With hybrid DFT (HSE06), we obtain for a germanium vacancy close to the interface between SiO$_{2}$ and Si$_{0.5}$Ge$_{0.5}$(001) strained to the Si lattice constant (4.9 Å into the Si0.5Ge0.5 from interface 1, at a site bonded to 2 Ge + 2 Si) (remark: one site in one model; the defect moves or rebonds away from this site; its rebonding leaves an atom further out short of a bond; not converged with the cell's size; this method missed its lab check) a defect transition level (-1/-2) above E$_{V}$ of Si$_{0.5}$Ge$_{0.5}$ of 0.23 eV, a depth of the (-1/-2) level below the Si$_{0.5}$Ge$_{0.5}$ conduction band minimum of 0.51 eV, a (-1/-2) charge transition level above the VBM of amorphous SiO$_{2}$ of 4.20 eV and a (-1/-2) charge transition level below the CBM of amorphous SiO$_{2}$ of 3.27 eV.
With HISS, we obtain for a Ge vacancy near the pseudomorphic Si$_{0.5}$Ge$_{0.5}$/Si(001) interface (3.5 Å into the Si0.5Ge0.5 from interface 1) (remark: one site in one model; the same calculation in HSE06 missed its lab check) a defect transition level (-1/-2) above E$_{V}$ of Si$_{0.5}$Ge$_{0.5}$ of 0.67 eV.